{"compound": "Mg3ZrAu4", "space_group": "Im-3m", "method": "MS-PBEl", "density of states N(E) averaged over approximately EF ± 0.2 eV [states/eV per atom]": 0.559}